Al3Sc (scandium trialuminide) (Pm-3m, cubic), He_i defect, preferred site, He with 6 neighboring Al, referenced to gas-phase He by PBEsol on rescaled r2SCAN geometries (remark: not checked against measurements) => solution energy (without zero-point energy) 2.78 eV, solution energy (with zero-point energy from r2SCAN) 2.88 eV
atomic Zn on Cu(111) by detailed balance with unit sticking on r2SCAN+rVV10//rev-vdW-DF2 (remark: the same calculation in rev-vdW-DF2 missed its lab check on binding energies) => log10 of the desorption rate constant in s⁻¹ (200 °C) -2.2, log10 of the desorption rate constant in s⁻¹ (300 °C) 0.6, log10 of the desorption rate constant in s⁻¹ (400 °C) 2.5
α-alumina (R-3c, rhombohedral), Br_O defect by HSE06 (remark: a lower state may be missing; the carriers may be the host's own; a charge may not be stable; the host's gap may be too narrow; this method missed its lab check) => transition level above valence band (+3/+1) 0.47 eV, transition level below conduction band (+3/+1) 7.64 eV
beta-silicon nitride, P_Si-H_i pair, charge 0, atom: P with 3 N at 1.73 to 1.79 Å, part of the defect by r2SCAN ΔSCF (remark: such values missed their lab check, which had only other elements) => core-level P 2p binding-energy shift (relative to P on Si's site at charge +1) -2.76 eV, initial-state part of the P 2p shift (relative to P on Si's site at charge +1) -2.70 eV, final-state (screening) part of the P 2p shift (relative to P on Si's site at charge +1) -0.06 eV
N vacancy near the interface of a Si3N4 layer on the polar faces of GaN, 6.0 Å into the GaN from interface 2, the N face, (000-1), of GaN against Si3N4, total charge +1, reaction: the N vacancy + H2 → 2 H on its cations by r2SCAN (remark: one path at one site in one model; the H2 is bound to the site; a doubtful saddle; no saddle lies above both ends; only H's modes are counted; not checked against measurements) => zero-point correction to the forward barrier (with hydrogen) 0.000 eV, zero-point correction to the forward barrier (with deuterium) 0.000 eV, zero-point correction to the reverse barrier (with hydrogen) 0.031 eV, zero-point correction to the reverse barrier (with deuterium) 0.022 eV, zero-point correction to the reaction energy (with hydrogen) -0.031 eV, zero-point correction to the reaction energy (with deuterium) -0.022 eV
OAc⁻ formation from Ni(OAc)2 by gas-phase DEA with loss of neutral Ni(OAc) by ωB97M-V//ωB97X-D3(BJ) (remark: not checked against measurements; a ground state's spin is unsure) => thermochemical threshold energy at 0 K 0.98 eV
baddeleyite (zirconia), Sc_Zr defect, using elemental reference phases for the atomic chemical potentials by rev-vdW-DF2 with HSE06 band edges (remark: not checked against measurements) => formation energy with Fermi level in mid gap 0.75 eV, most stable charge with Fermi level in mid gap -1 e
the reaction SiI2N(C(CH3)(NCH3))(CH3)* → SiIN(C(CH3)(NCH3))(CH3)* + I* on Si-terminated IrSi(011) (axes b < a < c) by RPBE//rev-vdW-DF2 (remark: not checked against measurements) => reaction energy (each species adsorbed separately) -1.04 eV
NiAl (CsCl prototype), Σ5 (310)[001] symmetric tilt GB, Ag on Ni site, one impurity atom per 0.78 nm² by PBEsol (remark: not checked against measurements) => Rice-Wang change in the work of separation per solute atom (negative if embrittling) (solute left where the cleavage finds it) -0.31 eV
amorphous mixed oxide of indium, gallium and zinc in the atomic proportions 5:1:3, O atom (bonded to 3 In and 1 Ga; 3.04 Å from the defect) at interstitial H (charge -1; as a hydroxyl; nearest metals Zn at 2.4 Å, In at 2.6 Å, In at 2.7 Å, In at 2.7 Å and In at 2.8 Å) by r2SCAN (remark: not checked against measurements; a learned potential made the glass; it may ionize in a larger cell; metals trap two of the electrons, and in HSE06 such forms are almost never as stable as charge +1; without the cell's charged background, about 0.2 eV higher per unit of positive charge; with the core hole its sign may differ) => initial-state O 1s binding-energy shift (relative to its element's mean in the defect-free film) 0.13 eV, initial-state O 1s binding-energy shift (relative to the same atom without the defect) -0.12 eV
N on C's site with added H near the interface of SiO2 on 4H-SiC(11-20), 2.4 Å into the 4H-SiC from interface 1 by TASK (remark: one site in one model; one charge is only metastable; the passivant doesn't stay bonded at the defect; its depth differs with its charge; the same calculation in HSE06 missed its lab check) => transition level above valence band of 4H-SiC (+2/0) -0.12 eV
[Si(C6H5O2)(OH)3](aq), tetrahedral, singlet, ligand bound by 1 phenolic O, protonated at phenolic O; ligand, in any protonation state: catecholate by ωB97M-V/SMD//B3LYP-D4 with 12 explicit outer waters => total intrinsic atomic orbital charge on the outer waters 0.12 e
gas-phase dissociation HfCl3(OtBu)⁺ → HfCl3⁺ + OtBu by ωB97M-V//ωB97X-D3(BJ) (remark: not checked against measurements) => dissociation energy at 0 K 3.37 eV
the aqueous equilibrium [Si(H3SiO4)(OH)3] ⇌ [Si(H2SiO4)(OH)3]⁻ + H⁺, ligand, in any protonation state: silicate by ωB97M-V/SMD//B3LYP-D4 with 12 explicit outer waters (remark: this method missed its lab check; the method's mean absolute error on like measurements is 1.6 log units; a structure keeps a stray imaginary mode) => pKa at 25 °C 7.5, standard Gibbs energy of reaction at 25 °C 43.0 kJ/mol
the gas-phase reaction Hf(iBu)(OMe)3 → Hf(OMe)3 + iBu by a collision-limit estimate on CCSD(T)//PBE0-D3(BJ) (remark: not checked against measurements) => log10 of an upper bound on the high-pressure rate constant in s⁻¹ (200 °C) -11.9, log10 of an upper bound on the high-pressure rate constant in s⁻¹ (300 °C) -6.0, log10 of an upper bound on the high-pressure rate constant in s⁻¹ (400 °C) -1.8
Ge1 Hf1 Os1 (P-62m, hexagonal), r2SCAN lattice parameters and atomic positions by HSE06 + Boltzmann transport with a constant mean free path (remark: not checked against measurements) => transverse orbital magnetoresistance Δρ/ρ (averaged over three axes, with field times mean free path at 100 T nm) 1.1 %, transverse orbital magnetoresistance Δρ/ρ (averaged over three axes, with field times mean free path at 1000 T nm) 49 %, longitudinal orbital magnetoresistance Δρ/ρ (averaged over three axes, with field times mean free path at 100 T nm) 0.48 %, longitudinal orbital magnetoresistance Δρ/ρ (averaged over three axes, with field times mean free path at 1000 T nm) 12 %
HfN (hafnium nitride) (Fm-3m, cubic), Ru interstitial migration by r2SCAN => Bader charge of Ru (in the lowest state) -1.43 e, magnetic moment of Ru (in the lowest state) 0.0 μB, relaxation volume (in the lowest state) 26.1 Å³, shortest Ru-N distance (in the lowest state) 1.95 Å, shortest Ru-Hf distance (in the lowest state) 2.36 Å
gas-phase reaction HfCl2(NH2)2 → HfCl(NH2)2 + Cl by PBE0-D3(BJ) (remark: not checked against measurements) => bond dissociation enthalpy at 298 K 511.7 kJ/mol, reaction entropy at 298 K and 1 bar 133 J/(mol K)
amorphous InGaZnO4 with a low mass density of 5.24 g cm⁻³, In atom (neighbours O at 2.06, 2.06, 2.08 and 2.12 Å; nearest metal Zn at 3.17 Å; 3.74 Å from the defect) at an O vacancy (charge +1; the missing O was bonded to 1 In, 1 Ga and 1 Zn; nearest metals Ga at 1.5 Å, Zn at 2.0 Å, In at 2.4 Å, Zn at 3.0 Å and In at 3.6 Å) by r2SCAN (remark: not checked against measurements; a learned potential made the glass; this method's Ga and In couplings were 30 to 70% too small in two measured radicals; the isotropic part lacks core polarization; this form is never the stable one in HSE06) => isotropic ¹¹⁵In hyperfine coupling 96.0 MHz, principal ¹¹⁵In hyperfine value (smallest in size) 93.0 MHz, principal ¹¹⁵In hyperfine value (middle in size) 94.0 MHz, principal ¹¹⁵In hyperfine value (largest in size) 102 MHz
gas-phase dissociative ionization e⁻ + IrMe(CO)3 → IrMe(CO)2⁺ + CO + 2 e⁻ by PBE0-D3(BJ)//ωB97X-D3(BJ) (remark: not checked against measurements) => thermochemical threshold energy at 0 K 10.10 eV
zinc-blende BP (F-43m), Ti on B's site by r2SCAN => unpaired electrons (charge +1) 0.0, unpaired electrons (charge 0) 1
wurtzite ZnO (P63mc), Rh on Zn's site by HSE06 => distance from the Rh atom to its nearest neighbour, O (charge +2) 1.91 Å, displacement of the Rh atom from the lattice site (charge +2) 0.33 Å, distance from the Rh atom to its nearest neighbour, O (charge +1) 1.95 Å, displacement of the Rh atom from the lattice site (charge +1) 0.25 Å, distance from the Rh atom to its nearest neighbour, O (charge 0) 2.11 Å, displacement of the Rh atom from the lattice site (charge 0) 0.01 Å
substitutional F on the O site in amorphous Ga-Zn-O (Ga:Zn = 1:1), site: O, original coordination: 2 Ga (1.84, 1.89 Å) + 1 Zn (1.91 Å), Fermi level: CBM, reference states: ½F2 and ½O2 by HSE06 (relaxed in HSE06) (remark: a learned potential made the glass; not checked against measurements; one site in one model; includes a lasting rearrangement of the glass) => formation energy (charge -1) 0.16 eV
zinc-blende SiGe (F-43m), Ni on Si's site, an ordered alloy, net spin 1 μB at charge -1 and 2 μB at charge -2 by HSE06 + one-dimensional multiphonon theory (remark: the spin is unsure; from an extrapolated curve; other routes probably dominate; such values missed their lab check badly, and real capture can be far faster) => direct multiphonon capture cross-section at 300 K (hole capture at charge -2) 3e-22 cm², direct multiphonon capture cross-section at 450 K (hole capture at charge -2) 1.4e-19 cm², direct multiphonon capture coefficient at 300 K (hole capture at charge -2) 5.1e-15 cm³/s, activation energy of the capture cross-section near 300 K (hole capture at charge -2) 0.45 eV